DFT results

Formula	Space group	System	Method	Remark	Result
α-cristobalite SiO2(101) with 4.9 single silanols per nm²	-	reaction O-H* + SiCl4 + MeNH2 → O-SiCl3* + MeNH2·HCl (first ligand exchange), 1.63 nm² cell	r²SCAN+rVV10	this method missed its lab check on barriers	barrier height ΔE‡ referenced to the adsorbed reactant state 0.47 eV; transition-state energy relative to the separated reactants -0.90 eV; reverse barrier from the adsorbed products 1.62 eV; effective activation barrier E_eff (maximum height of any state above any preceding state, desorption included) 1.58 eV
vacancy on an O site with N incorporated, near the interface of SiO₂ on Si(001) (structure model 3)	-	a-SiO₂ side of interface 1, d = 0.4 Å	HISS	one site in one model; the defect moves or rebonds away from this site; not checked against measurements	energy released on binding a free N atom, with the defect in charge state +1 both before and after 9.58 eV; Eb vs. free N atom (EF = EV of Si, positive if bound) 7.23 eV; N binding energy with respect to the isolated atom, Fermi energy at the centre of the Si band gap (positive if binding is favourable) 6.52 eV
4H-SiC	P63mc	Al on Si's site next to F on C's site, 4H polytype, charge +1, spin 1/2, on the hexagonal site of Si and the quasi-cubic site of C, about Cs symmetry, nucleus: Si with 4 C at 1.87 to 1.89 Å, 3.08 Å from the atom with the most spin	r²SCAN on HSE06 geometries	this charge is never the stable one	net spin within the atom's Voronoi cell 0.009 electrons
SiH₂(OH)-SiH₃ + HF₂⁻ + NH₄⁺ (aqueous Si–Si cleavage, Si cluster model)	-	3 more waters included explicitly, 1 mol dm⁻³ etchant with its components already associated, proceeds associatively	LC-ωPBE-D3(BJ)/SMD//B3LYP-D4	this method missed its lab check; rough, as its top isn't a saddle	Gibbs energy of activation at 25 °C taken as the largest increase from the reactants or any preceding minimum 90.4 kJ mol⁻¹; log10 of the Eyring rate constant per bond (s⁻¹) at 25 °C and 1 M preassociated etchant -3.0
wurtzite AlN with Mg on 12.5% of the cation sites and Hf on 12.5% of the cation sites, with the dopants filling whole columns along c	-	stress-free, Al36Mg6Hf6N48 cell, uniform polarization reversal through the layered hexagonal structure	r²SCAN+rVV10	not checked against measurements	ferroelectric switching energy barrier 144.1 meV per formula unit; ΔE between final and initial polarization states, E_final − E_initial, with dopants kept on their original sites 4.4 meV per formula unit; switched charge density along c divided by two (Ps) 115.5 μC/cm2
wurtzite CdS (P63mc) with In on 6.25% of the Cd sites (1.2×10²¹ cm⁻³)	-	periodic array of neutral dopants, at the undoped r2SCAN+rVV10 lattice, no spin-orbit coupling	DFT-r2SCAN	not checked against measurements	energy of the lowest split conduction-band-edge level in the doped crystal relative to the undoped edge -0.226 eV; lowest-sublevel spectral weight of the split conduction band minimum (CBM) 91 %; shift of the second-lowest split CBM level upon doping 0.920 eV; spectral weight carried by the second-lowest level arising from the conduction-band-edge splitting 8 %
H at the Σ27 (115)[11̄0] symmetric tilt grain boundary of fcc Cu	-	interstitial site, solute coverage 1.0 atoms/nm²	r²SCAN + Landauer transport	this method missed its lab check on pure metals' clean boundaries; may depend on the cell's size; may not be converged; the boundary changed form in its last relaxation	solute-induced increase in specific grain boundary resistance 0.024 fΩ m²; resistance–area product (RA) 0.146 fΩ m²; average reflection probability R 14.1 %; areal Landauer conductance 0.9702 ×10¹⁵ S/m²
reaction H2* → 2 H* on Si-terminated IrSi(011) (axes b < a < c) precovered with 15.3 Si per nm²	-	cell cross-section 1.57 nm^2	harmonic transition-state theory on r²SCAN+rVV10//rev-vdW-DF2	the same calculation in rev-vdW-DF2 missed its lab check on clean surfaces' barriers; the surface itself rearranges; the layer is metastable	log10(k_rev/s⁻¹) at 300 °C, per site at unit coverages -6.6
amorphous InGaZnO4 with 6.9 OH per nm²	-	band of the Ga-O stretch of OH bonded to Ga (the higher in wavenumber of 2 such; one mode per cell) at the reacting site before the step O-H* + MoO2Cl2 → O-MoO2Cl* + HCl, 1.2 nm² cell	r²SCAN+rVV10	not checked against measurements; one small patch, and a learned potential made the glass	surface-normal component of the infrared intensity per cell 23 km/mol
bare m-ZrO₂(1̄11) surface	-	etch step *ZrF + HF(g) → *ZrF-F + H (on 1 O), where F is shared with Zr (HF splitting its H-F bond; once the site has reacted with 1 HF), 1.33 nm^2 surface supercell	r²SCAN+rVV10	not checked against measurements	binding energy of the reactant on the surface before reaction (negative if bound) -1.24 eV; reaction energy with the separated reactants as the zero of energy -1.56 eV
reaction Ni(iPr-amd)2* → Ni(CH3CH(CH3)NC(CH2)NCH(CH3)CH3)(iPr-amd)* + H* on Ni/Si-terminated NiSi(111) precovered with 3.9 I per nm²	-	1.54 nm² cell, iPr-amd: N,N'-diisopropylacetamidinate	RPBE//rev-vdW-DF2	the barrier may be too high, as the path starts above the reactants' lowest state	transition-state energy referenced to the vapour-phase reactant 2.40 eV
polar orthorhombic (Pca21) ZrO2 with N on 3.12% of the anion sites and compensating vacancies on 1.56% of the O sites	-	clamped to the polar phase's (001) plane at +2% biaxial strain, in its own lowest orientation, Zr32O61N2 cell	r²SCAN+rVV10	-	average Bader charge per Zr atom 2.67 e; average Bader charge per O atom -1.35 e; average Bader charge per N atom -1.69 e
Cd	P6₃/mmc, hexagonal	(0001) cleavage, fracture between adjacent planes of atoms initially 2.90 Å apart	DFT-r2SCAN	not checked against measurements	relaxed W_sep (1×1 cell, total for the two surfaces) 0.565 J/m^2; unrelaxed cleavage energy (total for both faces) 0.566 J/m^2; ideal cleavage strength (rigid separation) 3.20 GPa; opening δ at σ_max 0.68 angstrom; unrelaxed cleavage energy per broken bond 0.09 eV
GaSb	F4̄3m, cubic	tensile loading in the [100] direction, uniaxial stress state	DFT-r2SCAN	-	lateral strain ε_lat parallel to [010] at 30% axial extension -5.8 %; lateral strain ε_lat parallel to [010] at 32.5% axial extension -7.0 %
rutile (TiO₂)	-	gallium substitutional on titanium neighboring a gallium substitutional on titanium (Ga_Ti–Ga_Ti), charge -1, spin 1/2, about C2 symmetry, nucleus: O with 2 Ga at 2.04 Å and 1 Ti at 2.16 Å, with the most spin	r²SCAN on HSE06 geometries	this charge is never the stable one	¹⁷O CQ -11.6 MHz; net spin within the atom's Voronoi cell 0.796 electrons
cyclo[CH₂CH₂CH₂CH₂CH₂CH₂CHCH]* + * → cyclo[CH₂CH₂CH₂CHCH₂CH₂CHCH]* + H* over Pt(111)	-	-	harmonic transition-state theory on optB88-vdW//rev-vdW-DF2	the same calculation in rev-vdW-DF2 missed its lab check on barriers	log₁₀ of the forward rate constant kf (s⁻¹) at 200 °C 2.7; log₁₀ of the forward rate constant kf (s⁻¹) at 300 °C 4.4; log₁₀ of the forward rate constant kf (s⁻¹) at 400 °C 5.6; log10(k_rev/s⁻¹) at 300 °C, per site at unit coverages 4.8; log₁₀ of the surface reaction probability per collision from the gas phase at 300 °C 0.0
B4 ZnO	-	oxygen-site vacancy neighboring a magnesium substitutional on zinc (V_O–Mg_Zn), spin state with total moment 0 μB for defect charge +2 and 1 μB for defect charge +1	HISS	one charge is never the lowest (negative U); the pair isn't bound at some charges	ΔQ (+2/+1) 5.75 amu^½ Å; max. atomic displacement, +2/+1 0.44 angstrom
wurtzite GaN	-	cadmium substitutional on gallium (Cd_Ga), Q = 0, S = 1/2, point group ~Cs	r²SCAN on HSE06 geometries	-	N↑ − N↓ summed over all Cd atoms 0.03 electrons; N↑ − N↓ summed over all Ga atoms -0.03 electrons; N↑ − N↓ summed over all N atoms 0.99 electrons
ZrSSe/GaSe (top/bottom) heterobilayer, AbbA BcA, ZrSSe layer sequence S-Zr-Se from below	-	anion positions in capital letters, lowest plane first, strained to remove the lattice mismatch	rev-vdW-DF2	not checked against measurements; sensitive to the choice of valence shells	interlayer separation measured between the facing planes of atoms 3.080 angstrom
OsAl	Pm3̄m, cubic	nickel substitutional on aluminum (Ni_Al), chemical potentials bounded by the elemental phases or spontaneous vacancy formation, competing compounds not considered	PBEsol on r²SCAN geometries	not checked against measurements	defect formation energy of dissolved Ni, Os-rich chemical potentials, bulk Ni reference 0.68 eV; defect formation energy of dissolved Ni, Al-rich chemical potentials, bulk Ni reference 1.39 eV
regular Hf-O bond near the a-HfO₂/a-SiO₂ interface	-	0.9 Å into the amorphous HfO2 from interface 2, total charge 0, reaction: Hf-O + H2 → Hf-H + H-O	RPBE + transition-state theory with a kT/h prefactor	one path at one site in one model; the bonds that change differ from those named; not checked against measurements	log₁₀ of the forward reaction rate (s⁻¹) including zero-point energy at 125 °C -3.4; log₁₀ of the forward reaction rate (s⁻¹) including zero-point energy at 400 °C 3.5; log10 of the ZPE-corrected reverse rate constant in s⁻¹ at 125 °C 5.3; log10 of the ZPE-corrected reverse rate constant in s⁻¹ at 400 °C 8.6
amorphous Ga-Zn oxide (Ga:Zn = 1:1)	-	O atom (neighbours Ga at 1.80 Å (which has 4 O), Zn at 1.88 Å (3 O), Zn at 1.93 Å (4 O); 2.96 Å from the defect) at an O vacancy holding one H (charge +1; as H on metal; the missing O was bonded to 2 Ga and 1 Zn; nearest metals Zn at 1.9 Å, Ga at 2.0 Å, Ga at 3.1 Å, Zn at 3.3 Å and Zn at 3.5 Å)	r²SCAN ΔSCF	not checked against measurements; a learned potential made the glass; without the cell's charged background, about 0.2 eV higher per unit of positive charge	O 1s core-level binding energy shift relative to the O average in the defect-free film 0.19 eV
H-terminated Si₀.₅Ge₀.₅(100)-(2×1), one H per dimer atom, with added O at 0.8 nm⁻²	-	recoil ejection of SiO from the surface, SiO (bridging ligands included) given a 10.31 eV kick normal to and out of the surface, 3 Si-Ge and 1 O-Si bonds to the surface, Si lying 2.83 Å below the top atom, 1.22 nm² lateral cell, 0 K, one MD run	r²SCAN molecular dynamics	-	magnetic moment summed over the atomic spheres of the SiO at 87.3 fs 0.20 Bohr magnetons; magnetic moment summed over the atomic spheres of the SiO at 105.3 fs 0.14 Bohr magnetons; magnetic moment summed over the atomic spheres of the SiO at 123.3 fs 0.07 Bohr magnetons; magnetic moment summed over the atomic spheres of the SiO at 142.8 fs 0.01 Bohr magnetons; magnetic moment summed over the atomic spheres of the SiO at 162.3 fs 0.00 Bohr magnetons
the gas-phase dissociative ionization e⁻ + As(NH2)(OtBu)2 → As(NH2)(OtBu) + OtBu⁺ (rearranged) + 2 e⁻	-	-	r²SCAN-D4//ωB97X-D3(BJ)	not checked against measurements	thermochemical reaction threshold ΔE(0 K) 8.99 eV